[DFT (LDA)] Hf4SSe7 in P3m1, +1% biaxial strain in the (0001) plane: E(ε) − E(0) = 1.728 meV/atom, direction-averaged in-plane stress σip (positive for tension) = 1.450 GPa
[DFT-PBEsol] SrCuOS in Pmmm: lowest zone-centre optic mode frequency (negative when imaginary) = -96.35 1/cm
[DFT-r2SCAN] ordered Cd₀.₅Hg₀.₅Te in P3m1 (remark: doubtful: it includes the strain energy of another functional's geometry): E_form = -0.39 eV per atom
[PET-OMat-S+D3(BJ) (machine-learned potential)] orthorhombic perovskite strontium zirconium oxide in Pnma, -2% strain applied along the [010] axis: E(ε) − E(0) = 4.069 meV/atom, uniaxial stress (tension positive) = -4.827 GPa
[DFT (LDA)] Si3H, sheet, +2% biaxial strain in its plane: thickness excluding van der Waals radii = 9.959 Å, smallest first-neighbour distance of hydrogen = 1.507 Å, longest H bond length in the first coordination shell = 1.507 Å
[DFT-PBE] WHfC in Pnma: DOS within ~0.4 eV of EF = 0.424 states/eV per atom
[DFT-PBE] TiZrBa₂O₆ in P4/mmm, biaxially strained by +2% in the (001) plane: volume = 14.5 Å³ per atom
[WC] Al₄Ba in I4/mmm, under 1 GPa pressure: DOS within ~0.2 eV of EF = 0.281 states/eV per atom
[DFT-PBEsol] CdBe₃S₃Se in R3m: ρ_calc = 3.825 g/cm³, mean nearest-neighbour distance = 2.168 Å, unit-cell parameter a = 3.589 Å, cell length c = 36.73 Å, ⟨dNN⟩ (Cd site, 4-fold coordination) = 2.519 Å
[MS2] NbFeB in P-62m (remark: doubtful): maximum local spin moment = 0.610 Bohr magnetons
[r2SCAN+rVV10] GeSn₂N₄ in I-42d, under 4 GPa pressure: volume = 12.3 Å³ per atom
[DFT-PBEsol] GeSi₃C in Cm, biaxially strained by +1% in the (001) plane: volume = 16.4 Å³ per atom
[PET-MAD-S 1.6 (machine-learned potential)] SnSi₅C₃Ge₃ in P3m1: lowest zone-centre optic mode frequency (negative when imaginary) = 45.75 1/cm
[MACE-MPA-0 (machine-learned potential)] TiZrSrBaO₆ in F-43m: Hill-averaged shear modulus GH = 76.42 GPa, Young's modulus E in the Hill approximation = 197.4 GPa, elastic stiffness c11 = 285.4 GPa, elastic stiffness c12 = 94.09 GPa, elastic stiffness c44 = 65.73 GPa
[DFT-PBEsol] Ba3ZrHf2O9 in P4/mmm, +0.5% biaxial strain in the (001) plane (remark: without LO-TO splitting): maximum zone-center phonon frequency (no LO-TO splitting) = 741 1/cm
[DFT-PBE] FeBiSb in P21/c: unit-cell parameter a = 6.787 Å, length of lattice vector b = 6.648 Å, cell length c = 6.790 Å, angle β between the conventional lattice vectors a and c = 119.0 deg